{"formula": "m-hafnium oxide", "case": "Hᵢ-Hᵢ associate, net spin 1 μB at charge -1 and 0 μB at charge -2, in a metastable form at charge -2", "xc": "HISS", "remark": "one charge is never the lowest (negative U); the pair isn't bound at some charges; one vibration describes it poorly; the host also self-traps holes; such values missed their lab check", "emission bandwidth at 0 K for hole capture by a center of charge -2 [eV]": 0.49}